Calculated properties

Compound	System	Method	Remark	Result
substrate-free film of 10 cation layers cut parallel to (11-20) from a wurtzite-type GaN crystal (P63mc)	adsorbate density 3 H2O/29 Å² on each face	r²SCAN+rVV10	not checked against measurements	mean bond length of O bound to 3 cations (at the surface) 1.92 Å; mean Bader charge of O bound to 3 cations (at the surface) -1.32 e
free-standing (112) slab of tetragonal (P42/nmc) HfO2 with 8 cation layers	hkl in the 3.6 × 3.6 × 5.2 Å cell setting, O → 2 F substitution at a coverage of 3 per 36 Å² on each surface	r²SCAN+rVV10	not checked against measurements; it may have no barrier to the lower form; only metastable	mean bond length of O bound to 3 cations (at the face with the lower vacuum level) 2.03 Å; mean Bader charge of O bound to 3 cations (at the face with the lower vacuum level) -1.28 e
free-standing Hf0.5Zr0.5O2 slab (parent phase: antipolar orthorhombic Pbca, orientation: (201), cation layers: 8)	Miller indices referred to a 10.0 × 5.2 × 5.1 Å cell, alternating Hf and Zr planes, 6 H2O adsorbed per 75 Å² cell on each surface	r²SCAN+rVV10	not checked against measurements; some molecules are loosely bound and turn easily; sensitive to the arrangement of H	mean bond length of O bound to 3 cations (at the face with the higher vacuum level) 2.10 Å; mean Bader charge of O bound to 3 cations (at the face with the higher vacuum level) -1.31 e; mean bond length of OH bound to 1 cation (at the face with the higher vacuum level) 2.04 Å; mean Bader charge of OH bound to 1 cation (at the face with the higher vacuum level) -0.68 e; mean bond length of OH bound to 2 cations (at the face with the higher vacuum level) 2.17 Å; mean Bader charge of OH bound to 2 cations (at the face with the higher vacuum level) -0.69 e